{"formula": "Ti4SbN2S (11-20)", "sg": "P-6m2", "case": "4.8 Å film", "xc": "PBEsol", "density of states within about 0.2 eV of the Fermi level [states/eV per atom]": 0.706}
{"formula": "Ga4BAs3Sb2", "sg": "R3m", "xc": "vdW-DF3-opt2", "remark": "doubtful: it includes the strain energy of another functional's geometry", "formation energy [eV/atom]": -0.1}
{"formula": "SnPbS2", "sg": "P2_1/c", "case": "2D slab, 2 layers", "xc": "r2SCAN", "electron affinity [eV]": 2.9}
{"formula": "CaNi3Sb2", "sg": "C2/m", "xc": "HSE06", "density of states within about 0.4 eV of the Fermi level [states/eV per atom]": 0.468}
{"formula": "CsCl-type InRh", "sg": "Pm-3m", "case": "Ni_Rh, 12.5% Ni", "xc": "HSE06", "density of states within about 0.4 eV of the Fermi level [states/eV per atom]": 0.416}
{"formula": "Al3Ir2La", "sg": "P6/mmm", "case": "Al_Ir^0, 36-atom cell", "xc": "r2SCAN", "density of states within about 0.4 eV of the Fermi level [states/eV per atom]": 0.549}
{"formula": "Ir5W4Ta (110)", "sg": "P4/mmm", "case": "3.9 Å film", "xc": "optB88-vdW", "remark": "doubtful: it includes the strain energy of another functional's geometry", "surface energy [J/m2]": 3.4}
{"formula": "Fe4B3", "sg": "C2/c", "case": "(001) surface, 3.7 Å film", "xc": "r2SCAN", "remark": "doubtful: it includes the strain energy of another functional's geometry", "surface energy [J/m2]": 3.3}
{"formula": "Al4Ga4NP7", "sg": "P1", "case": "In_Ga (site 1 of 4), 1 in 8", "xc": "vdW-DF3-opt1", "remark": "doubtful: it includes the strain energy of another functional's geometry", "substitution energy [eV]": 0.7}
{"formula": "GaBaLiP2 (110)", "sg": "C2/m", "case": "7.6 Å film", "xc": "HISS+SOC", "theoretical smallest direct gap [eV]": 1.963}
{"formula": "Ga3In2As4Sb", "sg": "I-4m2", "xc": "PBEsol", "shear modulus (Hill average) [GPa]": 29.83, "Young's modulus (Hill average) [GPa]": 76.54, "elastic constant C11 [GPa]": 102.9, "elastic constant C12 [GPa]": 28.92, "elastic constant C13 [GPa]": 44.66, "elastic constant C33 [GPa]": 86.76}
{"formula": "Mg2TiIn3S8", "sg": "R-3m", "case": "neutral Mg vacancy, 28-atom cell", "xc": "r2SCAN", "mean outward shift of the defect site's first shell of neighbours [Å]": -0.027, "largest shift of a host atom [Å]": 0.307}
{"formula": "Ni2PtB (010)", "sg": "Cmcm", "case": "8.3 Å film", "xc": "r2SCAN", "density of states within about 0.2 eV of the Fermi level [states/eV per atom]": 0.646}
{"formula": "InAgAu2Co", "sg": "P3m1", "case": "Ru_Co, 1 in 6", "xc": "PBEsol+DMFT", "largest lasting moment of a d shell in the paramagnet [μB]": 1.073, "largest instantaneous moment of a d shell [μB]": 1.644}
{"formula": "LiKO (001)", "sg": "Cmce", "case": "6.4 Å film", "xc": "r2SCAN+D3(BJ)-ATM", "surface energy [J/m2]": 1.0}
{"formula": "Ti2MoCu", "sg": "Fm-3m", "xc": "PET-OMAD-S (machine-learned potential)", "formation energy [eV/atom]": -0.1}